Simulation summary

HSE gives ordered K$_{0.5}$Na$_{0.25}$Li$_{0.25}$CuSe in C2/m, monoclinic (remark: doubtful: the cell and its end members may not have kept one structure) a mixing energy relative to KNaCu$_2$Se$_2$ and KLiCu$_2$Se$_2$ in the P-3m1 structure of 13.50 meV per atom.